[PBE] CdSb-type ZnAs(010), d_slab = 7.3 Å: ⟨dNN⟩ = 2.462 angstrom, film thickness (nucleus to nucleus) = 5.272 angstrom, min. internuclear distance = 2.427 angstrom
[PBEsol] K₃Sb(0001) (space group P6₃/mmc), d_slab = 21.4 Å: ⟨dNN⟩ = 3.517 angstrom, film thickness (nucleus to nucleus) = 19.54 angstrom, min. internuclear distance = 3.476 angstrom
[PBEsol] Hf₂P₂S(112̄0) (space group P3̄m1), d_slab = 7.5 Å: ⟨dNN⟩ = 2.421 angstrom, film thickness (nucleus to nucleus) = 6.077 angstrom, min. internuclear distance = 2.263 angstrom
[LDA] SbAs, (11-20) film, ~10 Å thick, outermost Sb replaced by P: ⟨dNN⟩ = 2.433 angstrom, vertical distance between the top and bottom atoms = 7.713 angstrom, distance from a substituted site to the nearest host atom in the film = 2.226 angstrom
[PBE+D3(BJ)] HgSnSe₂ (space group Cm), sheet, 1 layer thick: ⟨dNN⟩ = 2.634 angstrom, vertical distance between the top and bottom atoms = 3.522 angstrom, lattice parameter along the a axis = 3.970 angstrom, b-axis lattice constant = 11.15 angstrom
[PBE+D3(BJ)] GaInSSe (space group P6₃mc), sheet, number of layers: 4: ⟨dNN⟩ = 2.512 angstrom, vertical distance between the top and bottom atoms = 29.27 angstrom, avg. interlayer spacing = 8.075 angstrom
[PBE] NbReSi (space group P-62m), (10-10) surface, 17.8 Å film: ⟨dNN⟩ = 2.528 angstrom, film thickness (nucleus to nucleus) = 16.23 angstrom, min. internuclear distance = 2.366 angstrom
[PBEsol] ZrSiN₂F₂, (010) film, ca. 7 Å thick, in the ordered crystal's own setting, outermost F sites occupied by Cl: ⟨dNN⟩ = 1.797 angstrom, vertical distance between the top and bottom atoms = 8.370 angstrom, distance from a substituted site to the nearest host atom in the film = 2.231 angstrom